Calculated properties

AsLaS [No. 62] | r²SCAN+rVV10 | bulk modulus 75 GPa
FeLaO6SrTc [No. 123] | r²SCAN+U | bulk modulus 183 GPa
HgInSbTe [No. 160] | r²SCAN+rVV10 | bulk modulus 36 GPa
Ni9Ge [Amm2] | r2SCAN | bulk modulus 210 GPa